Calculated properties

When ScZrNiRu (Pmmm) is calculated with r2SCAN, the ε″ (interband, 0.5 eV) is 46, the ε″ (interband, 0.75 eV) is 25, the ε″ (interband, 1 eV) is 23, the ε″ (interband, 1.25 eV) is 17, the ε″ (interband, 1.5 eV) is 16 and the ε″ (interband, 2 eV) is 16. When tetragonal La₂Zn₃GaAl₄ intermetallic (P4̄m2) is calculated with r2SCAN, the magnitude of the Ga quadrupole coupling constant is 23.8 MHz and the highest ν_NQR(Ga) is 11.9 MHz. When Pb2TiO(SeO3)2ClF (P21) is calculated with r2SCAN, the elastic stiffness C46 is 10.3 GPa. We ran r2SCAN on orthorhombic Ta₃V₃Sn₂ intermetallic (Pmm2) and found that its heat of formation is -0.05 eV atom⁻¹. When Pr3Si6N11 (P4bm) is calculated with r2SCAN shifted to the HSE06 gap, the ordinary index no at 589 nm (E ⊥ c) is 2.28 and the n (E ∥ c, λ = 589 nm) is 2.22. When orthorhombic Sc₂Mn₃Co intermetallic (Cmcm) is calculated with r2SCAN, the magnitude of the Co quadrupole coupling constant is 29.3 MHz and the highest ν_NQR(Co) is 5.67 MHz. We ran r2SCAN on triclinic CaMo₆Se₄S₄ (P1) and found that its principal EFG component Vzz at the Ca site is -3.40 ×10²¹ V/m², its ηQ(Ca) is 0.29, its magnitude of the Ca quadrupole coupling constant is 3.35 MHz and its highest ν_NQR(Ca) is 0.712 MHz. We ran r2SCAN on Pd2ZnAl3 (P4/mmm) and found that its Pd 4d PDOS per atom integrated over occupied states is 9.4, its EF-referenced center of mass of the occupied Pd 4d partial DOS is -4.36 eV, its Zn 3d PDOS per atom integrated over occupied states is 9.9, its EF-referenced center of mass of the occupied Zn 3d partial DOS is -8.34 eV, its Al 3p PDOS per atom integrated over occupied states is 2.4 and its EF-referenced center of mass of the occupied Al 3p partial DOS is -4.53 eV. We ran r2SCAN on monoclinic Mg₃Zn₄Al₂ intermetallic (C2/m) and found that its elastic stiffness C46 is -6.6 GPa. We ran r2SCAN+rVV10 shifted to the HSE06 gap on trigonal lithium gallium hafnium chloride (LiGaHfCl₆) (P3̄1c) and found that its direct optical absorption onset E_onset at 1 μm⁻¹ is 3.87 eV, its calculated onset energy in excess of the band gap Eg is 0.35 eV, its direct optical absorption onset E_onset at 10 μm⁻¹ is 4.02 eV, its direct contribution to the absorption coefficient at 589 nm is 0.00 per μm and its ideal solar cell efficiency for a 0.5 μm thick absorber with direct absorption only is 0.1 %. We ran r2SCAN on triclinic Nd₆Si₄S₁₇ (P1̄) and found that its elastic stiffness C44 is 24.2 GPa, its elastic stiffness C55 is 15.4 GPa, its elastic stiffness C66 is 24.9 GPa, its elastic stiffness C14 is -3.9 GPa, its elastic stiffness C15 is 6.8 GPa and its elastic stiffness C16 is -2.3 GPa. We ran r2SCAN+U on alpha-KMo₂O₂(PO₄)(P₂O₇) and found that its VB effective density of states at 300 K is 1e+20 per cm³, its energy separation to the next valence band of the same spin is 0.12 eV and its energy separation between the spin-up and spin-down valence-band maxima is 1.23 eV.